At the r2SCAN on HSE06 geometries level, Cu(Ti) in anatase (O2Ti) (charge +1, spin 2, about Cs symmetry, nucleus: Cu with 6 O at 1.94 to 2.04 Å, part of the defect and with the most spin) (remark: not checked against measurements; a lower, rearranged state exists) shows a CQ(⁶³Cu) of -1.72 MHz.

At the HSE level, Al on Si's site next to C on Si's site in α-quartz SiO2 (space group P3221) (charge +1, spin 1, about C1 symmetry, nucleus: O with 1 Si at 1.66 Å, with the most spin) shows an isotropic hyperfine interaction with the oxygen-17 nucleus of -19.6 MHz, a ¹⁷O dipolar hyperfine coupling T (A∥ = a_iso + 2T) of -67.5 MHz, a CQ(¹⁷O) of -15.8 MHz, a η of 0.46, a N↑ − N↓ in the atom's Voronoi cell of 0.929 electrons and a spin-up minus spin-down s occupation in the atom's PAW sphere of 0.012 electrons.